Simulation summary

Task: estimate the r²SCAN result for orthorhombic NbHfO₄ (#65).
Answer: formation energy from the elements -3.2 eV atom⁻¹

Q: What does PBE+U give for monoclinic MgNiCr₃O₈ (#4)?
A: The formation energy from the elements is -2.1 eV atom⁻¹.

Q: What does PBE+D3(BJ) give for trigonal ordered VS₁.₅Se₀.₅ (#156)?
A: The formation energy from the elements is -0.9 eV atom⁻¹.

Task: estimate the GGA-PBEsol result for monoclinic ordered GaP₀.₇₅Sb₀.₂₅ (#8).
Answer: formation energy from the elements -0.3 eV atom⁻¹